Simulation summary

[HSE06] Ba2Ta2O7 [Cmcm]: calculated smallest direct band-gap energy E_g,dir = 4.42 eV, calculated band gap with SOC = 4.35 eV, calculated lowest direct energy gap with spin–orbit effects = 4.35 eV